Computed values

Task: estimate the PBE result for TiGe (space group Fm-3m) (on the lattice of ZrGe) (remark: without LO-TO splitting).
Answer: highest Γ-point phonon frequency 215 cm⁻¹